r²SCAN+rVV10 gives an O atom (in C4H8O; bonded to C, and to Si of the surface) of reacted butanal (inserted into a surface Si-O bond) on F/a-SiO2 at 4.1 F atoms nm⁻² (adsorption density 0.69 nm⁻²) (remark: one small patch, and a learned potential made the glass; the surface is metastable, as it has a lower form; other products may be lower) an oxygen–carbon bond length of 1.41 Å, a bond length between adsorbate O and surface Si of 1.60 Å and a z coordinate relative to the highest non-hydrogen atom of the slab without adsorbate of -1.2 Å.